DFT results

At the r2SCAN+SOC level, the Ba2SnTe3(001) surface (C2/c, #15) (9.0 Å thick film) (remark: doubtful: it includes the strain energy of another functional's geometry) shows a specific surface energy of 0.30 J/m2.

At the DFT-PBEsol level, the (100) surface of Hg3STe2 (Imm2) (11.2 Å film) shows a specific surface energy of 0.18 J/m2.

According to HSE12, the Sc2HfRu3(101) surface (P4/mmm, #123) (9.1 Å thick film) (remark: doubtful: it includes the strain energy of another functional's geometry) has a specific surface energy of 2.54 J/m2.

According to r2SCAN+rVV10, the (100) surface of Ni5Ga2Si (I4/mmm) (7.3 Å film) (remark: doubtful: it includes the strain energy of another functional's geometry) has a specific surface energy of 2.01 J/m2.

According to DFT (LDA), the (010) surface of wolframite-type ScNbO4 (P2/c) (5.7 Å film) (remark: doubtful: it includes the strain energy of another functional's geometry) has a specific surface energy of 1.12 J/m2.

At the DFT-HSE06 level, the LaGa2Al4(100) surface (Cmmm, #65) (8.5 Å thick film) (remark: doubtful: it includes the strain energy of another functional's geometry) shows a specific surface energy of 0.86 J/m2.

At the DFT-HSE06 level, the NiAs-type TiSe(11-20) surface (6.7 Å thick film) (remark: doubtful: it includes the strain energy of another functional's geometry) shows a specific surface energy of 0.86 J/m2.

According to DFT-HSE06, the (010) surface of Ca4AgCuN2 (Amm2) (7.0 Å film) (remark: doubtful: it includes the strain energy of another functional's geometry) has a specific surface energy of 1.09 J/m2.